First-principles data

The (111) face of fluorite-type strontium chloride (8.0 Å film) was studied in HSE06@PBE, where its electron affinity equals 1.65 eV.
Within PET-OMat-S (machine-learned potential), orthorhombic CrFeTe2 (space group Imm2, #44) is found to have a minimum optical phonon frequency ω_min at the Γ point (imaginary modes negative) of 72.45 cm-1.